compound & case & functional & remark & ²H quadrupolar coupling constant (C_Q) [MHz] & quadrupole asymmetry parameter η \\
\hline
low-density amorphous InGaZnO$_4$ (5.24 g/cm³) & H atom (neighbours Ga at 1.63 Å (which has 3 O), Zn at 1.81 Å (3 O); nearest O at 2.84 and 2.85 Å) at an O vacancy holding two H (charge +2; as one H on metal and a hydroxyl; the missing O was bonded to 1 In, 1 Ga and 1 Zn; nearest metals Ga at 1.6 Å, Zn at 2.0 Å, Zn at 3.0 Å, In at 3.0 Å and In at 3.6 Å) & LAK on r2SCAN geometries & such values missed their lab check, which had only other elements; a learned potential made the glass & 0.075 & 0.20 \\
amorphous In-Ga-Zn oxide (In:Ga:Zn = 1:2:1) & H atom (of a hydroxyl; nearest O at 0.971 and 2.02 Å; its O has Ga at 1.92 Å (which has 5 O), Zn at 2.07 Å (5 O)) at interstitial H (charge -1; as a hydroxyl; nearest metals Ga at 2.4 Å, Zn at 2.5 Å, Zn at 2.5 Å, In at 2.6 Å and Ga at 2.8 Å) & HSE06 on r2SCAN geometries & such values missed their lab check, which had only other elements; a learned potential made the glass; metals trap two of the electrons, and in HSE06 such forms are almost never as stable as charge +1 & 0.275 & 0.08 \\
am-Ga$_2$O$_3$ & H atom (neighbours Ga at 1.72 Å (which has 4 O), Ga at 1.78 Å (4 O); nearest O at 2.48 and 2.53 Å) at an O vacancy holding one H (charge -1; as H on metal; the missing O was bonded to 3 Ga; nearest metals Ga at 1.8 Å, Ga at 1.9 Å, Ga at 2.4 Å, Ga at 3.3 Å and Ga at 3.6 Å) & LAK on r2SCAN geometries & such values missed their lab check, which had only other elements; a learned potential made the glass; metals trap two of the electrons, and in HSE06 such forms are almost never as stable as charge +1 & 0.082 & 0.05 \\
amorphous In-Ga-Zn-O (In:Ga:Zn = 1:1:4) & H atom (neighbours Ga at 1.68 Å (which has 3 O), Zn at 1.73 Å (3 O); nearest O at 2.79 and 2.85 Å) at an O vacancy holding one H (charge +1; as H on metal; the missing O was bonded to 1 Ga and 2 Zn; nearest metals Ga at 1.7 Å, Zn at 1.9 Å, Zn at 2.9 Å, Ga at 3.4 Å and Zn at 3.4 Å) & LAK on r2SCAN geometries & such values missed their lab check, which had only other elements; a learned potential made the glass & 0.065 & 0.35 \\
amorphous In-Ga-Zn oxide (In:Ga:Zn = 3:1:2) & H atom (neighbours In at 1.80 Å (which has 3 O), In at 2.10 Å (5 O); nearest O at 2.67 and 2.69 Å) at an O vacancy holding two H (charge 0; as two H on metals; the missing O was bonded to 2 In and 1 Ga; nearest metals In at 1.8 Å, Ga at 2.1 Å, In at 2.4 Å, Ga at 3.1 Å and Zn at 3.4 Å) & HSE06 on r2SCAN geometries & such values missed their lab check, which had only other elements; a learned potential made the glass; includes a lasting rearrangement of the glass & 0.060 & 0.19 \\
amorphous In-Ga-Zn-O (In:Ga:Zn = 10:1:1) & H atom (neighbours In at 1.90 Å (which has 4 O), In at 2.12 Å (5 O); nearest O at 2.78 and 2.99 Å) at an O vacancy holding one H (charge +1; as H on metal; the missing O was bonded to 3 In; nearest metals In at 2.1 Å, In at 2.2 Å, In at 2.3 Å, In at 3.5 Å and In at 3.8 Å) & LAK on r2SCAN geometries & such values missed their lab check, which had only other elements; a learned potential made the glass & 0.045 & 0.35 \\
amorphous In-Ga-Zn-O (In:Ga:Zn = 5:1:6) & H atom (of a hydroxyl; nearest O at 0.979 and 2.02 Å; its O has In at 2.10 Å (which has 4 O), In at 2.26 Å (6 O)) at interstitial H (charge +1; as a hydroxyl; nearest metals Zn at 2.5 Å, Zn at 2.6 Å, In at 2.6 Å, In at 2.6 Å and In at 2.8 Å) & LAK on r2SCAN geometries & such values missed their lab check, which had only other elements; a learned potential made the glass & 0.256 & 0.05 \\
amorphous In-Ga-Zn oxide (In:Ga:Zn = 2:2:1) & H atom (neighbours Ga at 1.57 Å (which has 3 O); nearest O at 2.74 and 2.78 Å) at interstitial H (charge -1; as H on metal; nearest metals Ga at 1.6 Å, Ga at 2.4 Å, Zn at 2.5 Å, Zn at 3.0 Å and In at 3.5 Å) & HSE06 on r2SCAN geometries & such values missed their lab check, which had only other elements; a learned potential made the glass; usually not the lowest form at this charge; includes a lasting rearrangement of the glass & 0.074 & 0.08 \\